Computed values

formula  theory  remark  minimum adatom–Ta distance at the TS of the lowest-barrier hop [Å]  transition-state height above the clean surface's topmost atom, for the lowest-barrier hop [Å]  Bader charge at the saddle point of the lowest-barrier hop [e]  absolute Hirshfeld spin moment of the adatom at the saddle point of the easiest hop [μB]
a single Mo adatom on Ta(110) with Bi in a quarter of its top layer  r2SCAN+rVV10  the added element's arrangement is assumed  2.27  0.92  -0.19  0.00